DFT results

We ran WC on orthorhombic Sc2PBr (Fmmm, no. 69) (at p = 3 GPa) and found that its average DOS within approximately ±0.2 eV of the Fermi level is 0.624 states/eV per atom. We ran DFT-PBE on TaInAs (C2) and found that its average DOS within approximately ±0.2 eV of the Fermi level is 0.464 states/eV per atom.